PET-MAD-S 1.6 (machine-learned potential) run on Ag2SiSeTe2 (space group Cmc21) finished: E_f = -0.15 eV per atom
GGA-PBEsol run on Ag2HgGeTe4 (space group I-42m), (100) facet, 9.5 Å thick film finished: IP = 5.18 eV
r2SCAN+rVV10 run on ordered In0.25Ga0.25Al0.5P (space group Amm2), Ti at the In position (Ti_In), 1-in-4 replacement finished: total spin moment ms of the cell = 1 Bohr magnetons, largest local magnetic moment (spin contribution) = 0.783 Bohr magnetons
r²SCAN run on Ru3CoAl4 (space group I4/mmm), (100) facet, 10.4 Å thick film finished: E_vac − EF = 4.79 eV
HSE06 run on FeCo2Pt5Ni2 (space group P4/mmm), (110) surface, 5.7 Å film (remark: doubtful: it includes the strain energy of another functional's geometry) finished: surface energy per unit area = 1.86 J/m²
GGA-PBEsol run on KScTl2I6 (space group R3), neutral native Tl interstitial (Tl_i), periodic cell with 30 atoms finished: total spin moment ms of the cell = 1 Bohr magnetons, largest local magnetic moment (spin contribution) = 0.426 Bohr magnetons
HSE06 run on potassium trifluorostannate(II) (space group R-3), (10-11) facet, 16.0 Å thick film finished: calculated smallest direct gap = 4.676 eV
HSE06 run on CaFeCoC2 (space group I-4m2), B at the C position (B_C), dopant: B, 25% finished: near-Fermi-level density of states (DOS, window half-width ≈ 0.4 eV) = 0.203 states/eV per atom